Simulation summary

Crystal; System; Method; Remark; Result
amorphous In-Ga-Zn-O (In:Ga:Zn = 1:4:1); "O atom (bonded to 2 In, 1 Ga and 1 Zn; 3.62 Å from the defect) at an O vacancy (charge 0; the missing O was bonded to 3 Ga; nearest metals Ga at 1.5 Å, Ga at 1.7 Å, Ga at 2.3 Å, Ga at 3.1 Å and Zn at 3.1 Å)"; LAK on r2SCAN geometries; "such values missed their lab check; a learned potential made the glass"; quadrupole coupling C_Q of ¹⁷O -3.04 MHz
amorphous ternary oxide containing indium and zinc in a mole ratio of 1 to 3; "O atom (bonded to 2 In and 2 Zn; 3.19 Å from the defect) at an O vacancy holding one H (charge +1; as H on metal; the missing O was bonded to 2 In and 1 Zn; nearest metals Zn at 1.8 Å, In at 2.1 Å, Zn at 2.7 Å, In at 2.7 Å and Zn at 2.9 Å)"; HSE06 on r2SCAN geometries; "such values missed their lab check; a learned potential made the glass; includes a lasting rearrangement of the glass; the sign means little, as η is near 1"; quadrupole coupling C_Q of ¹⁷O 1.78 MHz
low-density amorphous structure of InGaZnO4 at 4.75 grams per cubic centimetre; "O atom (of a hydroxyl; neighbours In at 2.12 Å (which has 5 O), In at 2.40 Å (5 O); H at 0.979 Å; 0.98 Å from the defect) at interstitial H (charge +1; as a hydroxyl; nearest metals In at 2.6 Å, In at 2.6 Å, In at 3.0 Å, Ga at 3.0 Å and Zn at 3.3 Å)"; HSE06 on r2SCAN geometries; "such values missed their lab check; a learned potential made the glass; the sign means little, as η is near 1"; "quadrupole coupling C_Q of ¹⁷O 5.84 MHz; field-gradient asymmetry η 0.96"
amorphous ternary oxide containing gallium and zinc in a mole ratio of 1 to 2; O atom (bonded to 4 Zn at 1.93 to 2.13 Å), no defects, quench #1; DFT-r2SCAN; "such values missed their lab check; a learned potential made the glass"; "quadrupole coupling C_Q of ¹⁷O -2.19 MHz; field-gradient asymmetry η 0.29"
amorphous In-Ga-Zn-O (In:Ga:Zn = 3:1:2); "O atom (bonded to 3 In; 3.98 Å from the defect) at interstitial H (charge -1; as a hydroxyl; nearest metals In at 2.7 Å, In at 2.8 Å, In at 2.8 Å, Ga at 2.9 Å and Zn at 3.3 Å)"; LAK on r2SCAN geometries; "such values missed their lab check; a learned potential made the glass; it may ionize in a larger cell; metals trap two of the electrons, and in HSE06 such forms are almost never as stable as charge +1"; quadrupole coupling C_Q of ¹⁷O 4.06 MHz
amorphous In-Ga-Zn-O (In:Ga:Zn = 5:1:6); "O atom (bonded to 1 In, 1 Ga and 2 Zn; 3.28 Å from the defect) at interstitial H (charge -1; as H on metal; nearest metals Zn at 1.6 Å, Zn at 1.7 Å, In at 2.7 Å, In at 3.4 Å and Ga at 3.6 Å)"; DFT-r2SCAN; "such values missed their lab check; a learned potential made the glass; usually not the lowest form at this charge; includes a lasting rearrangement of the glass"; "quadrupole coupling C_Q of ¹⁷O 3.77 MHz; field-gradient asymmetry η 0.53"
a-In2O3; "O atom (bonded to 3 In; 3.07 Å from the defect) at an O vacancy holding two H (charge 0; as two H on metals; the missing O was bonded to 4 In; nearest metals In at 2.0 Å, In at 2.2 Å, In at 2.3 Å, In at 2.6 Å and In at 3.7 Å)"; LAK on r2SCAN geometries; "such values missed their lab check; a learned potential made the glass"; quadrupole coupling C_Q of ¹⁷O 5.08 MHz
amorphous In-Ga-Zn oxide (In:Ga:Zn = 2:2:1); "O atom (neighbours Zn at 2.04 Å (which has 4 O), In at 2.06 Å (5 O), In at 2.25 Å (5 O), Zn at 2.27 Å (4 O); 2.63 Å from the defect) at interstitial H (charge -1; as H on metal; nearest metals Ga at 1.7 Å, Zn at 1.7 Å, In at 3.0 Å, Ga at 3.0 Å and In at 3.2 Å)"; HSE06 on r2SCAN geometries; "such values missed their lab check; a learned potential made the glass; usually not the lowest form at this charge; includes a lasting rearrangement of the glass"; "quadrupole coupling C_Q of ¹⁷O 2.93 MHz; field-gradient asymmetry η 0.79"
amorphous Ga-Zn oxide (Ga:Zn = 2:1); "O atom (bonded to 2 Ga and 1 Zn; 2.46 Å from the defect) at an O vacancy holding two H (charge 0; as two H on metals; the missing O was bonded to 3 Ga; nearest metals Ga at 1.6 Å, Ga at 2.2 Å, Ga at 3.1 Å, Zn at 3.2 Å and Ga at 3.3 Å)"; HSE06 on r2SCAN geometries; "such values missed their lab check; a learned potential made the glass"; quadrupole coupling C_Q of ¹⁷O -5.60 MHz
amorphous In-Ga-Zn oxide (In:Ga:Zn = 2:1:1); O atom (bonded to 1 In and 2 Ga at 1.86 to 2.13 Å), defect-free, quenched sample 5; LAK on r2SCAN geometries; "such values missed their lab check; a learned potential made the glass"; quadrupole coupling C_Q of ¹⁷O 4.59 MHz
amorphous In-Zn oxide (In:Zn = 1:1); "O atom (bonded to 4 In and 1 Zn; to 3 In and 1 Zn without the defect; 3.89 Å from the defect) at an O vacancy holding one H (charge -1; as H on metal; the missing O was bonded to 2 In and 1 Zn; nearest metals In at 1.6 Å, In at 1.8 Å, Zn at 2.3 Å, In at 3.2 Å and In at 3.3 Å)"; HSE06 on r2SCAN geometries; "such values missed their lab check; a learned potential made the glass; the structure isn't a minimum in HSE06; it may ionize in a larger cell; metals trap two of the electrons, and in HSE06 such forms are almost never as stable as charge +1; the sign means little, as η is near 1"; quadrupole coupling C_Q of ¹⁷O 1.35 MHz
amorphous In-Ga-Zn-O (In:Ga:Zn = 4:2:3); "O atom (bonded to 3 In and 1 Zn; 3.45 Å from the defect) at an O vacancy (charge +2; the missing O was bonded to 3 In and 1 Ga; nearest metals In at 2.0 Å, In at 2.4 Å, In at 2.7 Å, Ga at 2.9 Å and In at 3.2 Å)"; LAK on r2SCAN geometries; "such values missed their lab check; a learned potential made the glass"; quadrupole coupling C_Q of ¹⁷O -2.12 MHz
amorphous In-Ga-Zn-O (In:Ga:Zn = 2:3:1); "O atom (bonded to 3 Ga; 2.63 Å from the defect) at an O vacancy holding one H (charge +1; as H on metal; the missing O was bonded to 1 In and 2 Ga; nearest metals Ga at 2.0 Å, In at 2.0 Å, Ga at 2.4 Å, Ga at 3.5 Å and Zn at 3.5 Å)"; DFT-r2SCAN; "such values missed their lab check; a learned potential made the glass"; "quadrupole coupling C_Q of ¹⁷O 5.54 MHz; field-gradient asymmetry η 0.38"
amorphous In-Ga-Zn-O (In:Ga:Zn = 2:1:3); "O atom (bonded to 1 In and 2 Zn; 4.00 Å from the defect) at an O vacancy holding one H (charge -1; as H on metal; the missing O was bonded to 1 In, 2 Ga and 1 Zn; nearest metals Ga at 1.3 Å, In at 1.7 Å, Zn at 2.7 Å, Ga at 3.1 Å and Zn at 3.3 Å)"; DFT-r2SCAN; "such values missed their lab check; a learned potential made the glass; metals trap two of the electrons, and in HSE06 such forms are almost never as stable as charge +1"; "quadrupole coupling C_Q of ¹⁷O 5.12 MHz; field-gradient asymmetry η 0.34"
amorphous In-Ga-Zn-O (In:Ga:Zn = 3:2:1); O atom (bonded to 2 In, 1 Ga and 1 Zn at 2.05 to 2.26 Å), no defects, quench #1; DFT-r2SCAN; "such values missed their lab check; a learned potential made the glass"; "quadrupole coupling C_Q of ¹⁷O -2.63 MHz; field-gradient asymmetry η 0.52"
a-Ga2O3; O atom (bonded to 3 Ga at 1.90 to 1.93 Å) (the lower in coupling of 2 such), no defects, quench #2; LAK on r2SCAN geometries; "such values missed their lab check; a learned potential made the glass"; quadrupole coupling C_Q of ¹⁷O 5.51 MHz
amorphous ternary oxide containing indium and gallium in a mole ratio of 3 to 1; "O atom (bonded to 3 In; 2.41 Å from the defect) at interstitial H (charge -1; as a hydroxyl; nearest metals In at 2.7 Å, In at 2.7 Å, In at 2.7 Å, In at 2.8 Å and In at 2.9 Å)"; HSE06 on r2SCAN geometries; "such values missed their lab check; a learned potential made the glass; it may ionize in a larger cell; metals trap two of the electrons, and in HSE06 such forms are almost never as stable as charge +1"; quadrupole coupling C_Q of ¹⁷O 5.09 MHz
amorphous In-Ga-Zn-O (In:Ga:Zn = 4:1:1); "O atom (bonded to 3 In and 1 Ga; 2.78 Å from the defect) at an O vacancy (charge 0; the missing O was bonded to 3 In and 1 Ga; nearest metals Ga at 1.5 Å, In at 1.8 Å, In at 2.3 Å, In at 2.8 Å and In at 3.8 Å)"; DFT-r2SCAN; "such values missed their lab check; a learned potential made the glass"; "quadrupole coupling C_Q of ¹⁷O 3.15 MHz; field-gradient asymmetry η 0.57"
amorphous ternary oxide containing gallium and zinc in a mole ratio of 5 to 1; O atom (bonded to 2 Ga and 1 Zn at 1.84 to 2.08 Å), no defects, quench #2; LAK on r2SCAN geometries; "such values missed their lab check; a learned potential made the glass"; quadrupole coupling C_Q of ¹⁷O 3.31 MHz
amorphous In-Ga-Zn-O (In:Ga:Zn = 1:3:2); "O atom (bonded to 2 In and 1 Ga; 3.00 Å from the defect) at an O vacancy holding two H (charge +2; as one H on metal and a hydroxyl; the missing O was bonded to 2 In and 1 Ga; nearest metals Ga at 1.9 Å, In at 2.1 Å, In at 2.2 Å, Ga at 3.2 Å and Ga at 3.2 Å)"; HSE06 on r2SCAN geometries; "such values missed their lab check; a learned potential made the glass"; quadrupole coupling C_Q of ¹⁷O 5.96 MHz
amorphous Ga-Zn oxide (Ga:Zn = 1:1); O atom (bonded to 2 Ga and 2 Zn at 1.82 to 2.39 Å), defect-free, quenched sample 1; DFT-r2SCAN; "such values missed their lab check; a learned potential made the glass"; "quadrupole coupling C_Q of ¹⁷O -4.27 MHz; field-gradient asymmetry η 0.86"
amorphous ternary oxide containing indium and gallium in a mole ratio of 2 to 1; "O atom (bonded to 3 In; 3.30 Å from the defect) at an O vacancy holding one H (charge +1; as H on metal; the missing O was bonded to 2 In and 1 Ga; nearest metals In at 2.0 Å, In at 2.1 Å, Ga at 2.8 Å, In at 3.1 Å and Ga at 3.2 Å)"; HSE06 on r2SCAN geometries; "such values missed their lab check; a learned potential made the glass; includes a lasting rearrangement of the glass"; quadrupole coupling C_Q of ¹⁷O 6.66 MHz